Computed values

[r2SCAN+U] mottramite (lead copper vanadate hydroxide): electrons per atom (filled shells, Pb 6s) = 1.9, band centre from the valence band top (filled shells, Pb 6s) = -5.16 eV, electrons per atom (filled shells, Pb 6p) = 0.8, band centre from the valence band top (filled shells, Pb 6p) = -3.28 eV, electrons per atom (filled shells, Cu 3d) = 9.2, band centre from the valence band top (filled shells, Cu 3d) = -3.28 eV
[DFT-r2SCAN] monoclinic Rb3SnF7 (space group Cm): electrons per atom (filled shells, Rb 4p) = 6.0, band centre from the valence band top (filled shells, Rb 4p) = -7.63 eV, electrons per atom (filled shells, Sn 5s) = 0.6, band centre from the valence band top (filled shells, Sn 5s) = -5.72 eV, electrons per atom (filled shells, Sn 5p) = 0.7, band centre from the valence band top (filled shells, Sn 5p) = -3.49 eV
[DFT-r2SCAN] tetragonal Pd8In2S (space group P4/mmm): electrons per atom (filled shells, Pd 4d) = 9.3, band centre from the Fermi level (filled shells, Pd 4d) = -2.80 eV, electrons per atom (filled shells, In 5s) = 1.1, band centre from the Fermi level (filled shells, In 5s) = -6.06 eV, electrons per atom (filled shells, In 5p) = 1.9, band centre from the Fermi level (filled shells, In 5p) = -3.77 eV
[DFT-r2SCAN] cubic double perovskite Ba2YIrO6: electrons per atom (filled shells, Ba 5p) = 5.9, band centre from the Fermi level (filled shells, Ba 5p) = -12.26 eV, electrons per atom (filled shells, Y 4d) = 1.3, band centre from the Fermi level (filled shells, Y 4d) = -3.88 eV, electrons per atom (filled shells, Ir 5d) = 6.3, band centre from the Fermi level (filled shells, Ir 5d) = -4.67 eV
[r2SCAN+rVV10] monoclinic Rb2LaNpS4 (space group P2/m): electrons per atom (filled shells, Np 5f) = 4.2, band centre from the valence band top (filled shells, Np 5f) = -0.50 eV, electrons per atom (filled shells, S 3p) = 4.8, band centre from the valence band top (filled shells, S 3p) = -2.95 eV
[DFT-r2SCAN] hexagonal LaIr3AuB (space group P6/mmm): electrons per atom (filled shells, La 5d) = 2.1, band centre from the Fermi level (filled shells, La 5d) = -3.11 eV, electrons per atom (filled shells, La 4f) = 0.2, band centre from the Fermi level (filled shells, La 4f) = -1.99 eV, electrons per atom (filled shells, Ir 5d) = 7.9, band centre from the Fermi level (filled shells, Ir 5d) = -2.75 eV
[r2SCAN+rVV10] orthorhombic MgInBr3 (space group Pnma): electrons per atom (filled shells, In 5s) = 1.9, band centre from the valence band top (filled shells, In 5s) = -2.52 eV, electrons per atom (filled shells, In 5p) = 0.9, electrons per atom (filled shells, Br 4p) = 5.6, band centre from the valence band top (filled shells, Br 4p) = -2.85 eV
[r2SCAN+U+rVV10] tetragonal Ca2YbCu2O4Br2 (space group I4/mmm): electrons per atom (filled shells, O 2p) = 5.1, band centre from the Fermi level (filled shells, O 2p) = -4.36 eV, electrons per atom (filled shells, Br 4p) = 5.7, band centre from the Fermi level (filled shells, Br 4p) = -3.97 eV
[r2SCAN+rVV10] Tl2GeTeO6 (space group R3): electrons per atom (filled shells, Ge 4p) = 1.0, band centre from the valence band top (filled shells, Ge 4p) = -5.59 eV, electrons per atom (filled shells, Te 5s) = 0.8, band centre from the valence band top (filled shells, Te 5s) = -10.75 eV, electrons per atom (filled shells, Te 5p) = 1.3, band centre from the valence band top (filled shells, Te 5p) = -6.37 eV
[r2SCAN+rVV10] orthorhombic TlGa4I5 (space group Immm): electrons per atom (filled shells, Tl 6s) = 2.0, band centre from the valence band top (filled shells, Tl 6s) = -4.77 eV, electrons per atom (filled shells, Tl 6p) = 1.0, electrons per atom (filled shells, Ga 4s) = 1.9, band centre from the valence band top (filled shells, Ga 4s) = -4.01 eV, electrons per atom (filled shells, Ga 4p) = 1.1
[DFT-r2SCAN] trigonal AlSnO3 (space group P-31m): electrons per atom (filled shells, Al 3p) = 0.6, band centre from the valence band top (filled shells, Al 3p) = -3.72 eV, electrons per atom (filled shells, Sn 5s) = 0.9, band centre from the valence band top (filled shells, Sn 5s) = -6.38 eV, electrons per atom (filled shells, Sn 5p) = 1.3, band centre from the valence band top (filled shells, Sn 5p) = -3.38 eV
[DFT-r2SCAN] Au4SnSb3 (space group Imm2): electrons per atom (filled shells, Au 5d) = 9.6, band centre from the Fermi level (filled shells, Au 5d) = -5.14 eV, electrons per atom (filled shells, Sn 5s) = 1.8, band centre from the Fermi level (filled shells, Sn 5s) = -7.06 eV, electrons per atom (filled shells, Sn 5p) = 2.5, band centre from the Fermi level (filled shells, Sn 5p) = -3.65 eV
[DFT-r2SCAN] orthorhombic TaNiAs (space group Pnma): electrons per atom (filled shells, As 4p) = 3.7, band centre from the Fermi level (filled shells, As 4p) = -5.87 eV
[DFT-r2SCAN] Ti2WZn (space group P4/mmm): electrons per atom (filled shells, Ti 3d) = 3.0, band centre from the Fermi level (filled shells, Ti 3d) = -1.47 eV, electrons per atom (filled shells, W 5d) = 5.4, band centre from the Fermi level (filled shells, W 5d) = -1.63 eV, electrons per atom (filled shells, Zn 3d) = 9.9, band centre from the Fermi level (filled shells, Zn 3d) = -7.17 eV
[DFT-r2SCAN] YPd2Al2 (space group I4/mmm): electrons per atom (filled shells, Y 4d) = 1.8, band centre from the Fermi level (filled shells, Y 4d) = -2.35 eV, electrons per atom (filled shells, Pd 4d) = 9.3, band centre from the Fermi level (filled shells, Pd 4d) = -3.89 eV, electrons per atom (filled shells, Al 3p) = 2.2, band centre from the Fermi level (filled shells, Al 3p) = -3.44 eV
[DFT-r2SCAN] trigonal MgAl2Ge2 (space group P-3m1): electrons per atom (filled shells, Al 3p) = 1.9, band centre from the Fermi level (filled shells, Al 3p) = -5.29 eV, electrons per atom (filled shells, Ge 4s) = 1.4, band centre from the Fermi level (filled shells, Ge 4s) = -9.00 eV, electrons per atom (filled shells, Ge 4p) = 3.6, band centre from the Fermi level (filled shells, Ge 4p) = -3.29 eV